First-principles data

crystal & symmetry & theory & computed band gap E$_{g}$ [eV] \\
\hline
Ga$_{3}$PAs$_{2}$ & C2/c, monoclinic & HISS & 0.0 \\